First-principles data

Compound, Symmetry, Theory, Result
SrAu3Al2, Pnma, r2SCAN, volume 21 Å³/atom
Ti5Rh6In, P2/m, r2SCAN, nearest neighbours (Ti–Rh) 2.61 Å; nearest neighbours (Rh–In) 2.73 Å